Calculations on La3Cu3Au (Imm2) with r2SCAN yield a shear modulus of elasticity of 13.7 GPa, a tensile modulus of 37.9 GPa, a Poisson's ratio of 0.39, a density of 7.89 g/cc, a bulk modulus under hydrostatic loading of 56.0 GPa and a universal elastic anisotropy index of 0.55. Calculations on LaMnC2 (Amm2) with r2SCAN yield a shear modulus of elasticity of 83.9 GPa, a tensile modulus of 206 GPa, a Poisson's ratio of 0.23, a density of 6.18 g/cc, a bulk modulus under hydrostatic loading of 122 GPa and a universal elastic anisotropy index of 0.22. Calculations on GeNb2O6 (R3m) with r2SCAN yield a shear modulus of elasticity of 47.7 GPa, a tensile modulus of 115 GPa, a Poisson's ratio of 0.20, a density of 4.81 g/cc, a bulk modulus under hydrostatic loading of 60.1 GPa and a universal elastic anisotropy index of 0.72. Calculations on LaGa2Si2 (P-3m1) with r2SCAN yield a shear modulus of elasticity of 32.0 GPa, a tensile modulus of 83.8 GPa, a Poisson's ratio of 0.31, a density of 5.09 g/cc, a bulk modulus under hydrostatic loading of 72.7 GPa and a universal elastic anisotropy index of 1.4.